Computed values

Ba₂SbI (R-3m)
functional: r²SCAN+rVV10
energy above hull (E_hull): 0.0 meV/atom
cohesive energy (E_coh): 3.85 eV/atom
crystal density: 4.81 g cm⁻³
heat of formation with spin-orbit effects included: -1.665 eV/atom

LaCoGa2 (Cmmm)
functional: r2SCAN meta-GGA
DOS at the Fermi level: 0.58 per eV per atom